First-principles data

## tantalum nitride (TaN) (P-6m2, #187), substitutional zinc on the tantalum site (Zn_Ta), rich limits set by the pure elements or spontaneous vacancies, ignoring other compounds
PBEsol on r2SCAN geometries results
remark: not checked against measurements
heat of solution of bulk zinc at the Ta-rich limit: 4.10 eV
heat of solution of bulk zinc at the N-rich limit: 1.43 eV

## rutile (TiO2), substitutional cobalt on the titanium site (Co_Ti), charge 0, spin 1/2, about C1 symmetry, nucleus: O with 1 Co at 1.91 Å and 2 Ti at 1.93 to 2.00 Å, 1.91 Å from the atom with the most spin
DD-PBE0 on HSE06 geometries results
remark: a lower, rearranged state exists
Fermi contact hyperfine coupling a_iso of ¹⁷O: 0.11 MHz
¹⁷O dipolar hyperfine coupling T (A∥ = a_iso + 2T): -8.39 MHz
nuclear quadrupole coupling constant of ¹⁷O: -5.05 MHz
∫(ρ↑ − ρ↓) dV over the atom's Voronoi cell: 0.026 electrons

## a 5-atom Pd cluster on monolayer 1T-HfS2, unreacted with the surface
r2SCAN+rVV10 results
remark: this method missed its lab check
energy change on going from the flat-lying to the heaped or upright form: 1.19 eV

## amorphous In-Zn oxide (In:Zn = 1:2), hydroxyl's O at interstitial H (charge +1)
r2SCAN with a full core hole results
remark: such values missed their lab check; a learned potential made the glass; some sites aren't minima in HSE06; some sites include a lasting rearrangement of the glass
O K-edge absorption onset shift relative to the same atom without the defect, maximum over 27 sites: 2.20 eV
O K-edge NEXAFS onset shift scatter (1σ, N = 27 sites): 0.32 eV
O K-edge XAS onset shift versus the same atom in the defect-free cell, averaged over 3 sites with 2 In neighbours: 1.89 eV
O K-edge XANES onset energy shift with respect to the same atom in the defect-free host, averaged over the 6 sites where the absorber is bonded to 2 In and 1 Zn: 1.71 eV
O K-edge XANES onset energy shift with respect to the same atom in the defect-free host, averaged over the 9 sites where the absorber is bonded to 1 In and 2 Zn: 1.77 eV
O K-edge XAS onset shift versus the same atom in the defect-free cell, averaged over 6 sites with 3 Zn neighbours: 1.70 eV

## α-cristobalite SiO2(101) surface with 4.9 single silanols/nm², etch step (*NH)Si(CH3)3 + H2O(g) → *NH2 + Si(CH3)3(OH)(g) (H2O breaking the last Si-N back bond), 1.63 nm² cell
HSE06-D3(BJ)//r2SCAN+rVV10 results
remark: not checked against measurements; a better way to the gas may need less
E_des of the gaseous product: 0.68 eV

## unsupported 5-cation-layer slab model of the (111) surface of cubic fluorite CeO2 (Fm-3m), with 3 × (O replaced by 2 F) on each face per 51 Å² cell
one-shot HSE06 on r2SCAN+rVV10 orbitals and geometries results
remark: not checked against measurements; one-shot gaps come out too wide in this compound; the k-mesh can miss a band edge
average electron affinity (EA) of the top and bottom surfaces: 4.21 eV
calculated energy band gap (counting any surface states): 4.0 eV

## GaF3(01-12) at its sixfold site, reaction Ga(C2H5)3* → Ga vacancy + Ga(C2H5)3(g) at a top Ga atom (originally bonded to 6 F), 2.01 nm² cell
RPBE//r2SCAN+rVV10 results
remark: not checked against measurements; a state may be metastable
energy cost of releasing the etch product from the surface into the gas phase: 1.21 eV

## amorphous ternary oxide containing indium and gallium in a mole ratio of 1 to 2, O atom (bonded to 3 Ga; 3.95 Å from the defect) at an O vacancy (charge +2; the missing O was bonded to 2 In and 1 Ga; nearest metals In at 1.6 Å, Ga at 2.6 Å, In at 2.6 Å, Ga at 3.1 Å and Ga at 3.6 Å)
LAK on r2SCAN geometries results
remark: such values missed their lab check; a learned potential made the glass; includes a lasting rearrangement of the glass
¹⁷O quadrupolar coupling constant C_Q: 5.09 MHz

## I-covered Si(111) at 10.4 I atoms/nm², starting from the clean (2×2) reconstruction with adatoms and rest atoms, reaction I(g) → I(surface), 1.53 nm² cell
rev-vdW-DF2//r2SCAN+rVV10 results
remark: r2SCAN+rVV10 missed its lab check on metals; a rebuilt layer, which a real surface needn't reach
ΔE_r averaged over coverage from 0 to this value: -2.30 eV

## otherwise H-covered cubic SiC(001)-2×1 (3C polytype), reaction H2(g) + Cl* → H* + HCl(g) (exchange with a surface group; the two bonds swap partners) at a surface Si atom, a neighbouring Si bears H, 1.52 nm² cell
RPBE//r2SCAN+rVV10 results
remark: not checked against measurements
surface reaction barrier from the adsorbed reactant, E_act: 2.17 eV
transition state energy with respect to the isolated reactants: 2.18 eV
reverse activation energy from the adsorbed products: 1.59 eV

## Li_i point defect near the interface of a-Al2O3 on a-InGaZn4O7, 1.3 Å into the amorphous Al2O3 from interface 1, bonded to 4 O at charge +1, Fermi level at the VBM of amorphous InGaZn4O7, against bcc Li
HSE06 results
remark: one site in one model; a hybrid's energy for a metal is a doubtful reference; not checked against measurements
formation energy for a defect charge of +1: -4.47 eV

## Ti2AlN (P63/mmc), O migration by the interstitial mechanism
r2SCAN+rVV10 on rescaled r2SCAN geometries results
remark: not checked against measurements
energy barrier to diffusion parallel to the (001) plane uncorrected for zero-point vibrations: 1.71 eV
ZPE-corrected (001) in-plane migration barrier (ZPE from r2SCAN): 1.69 eV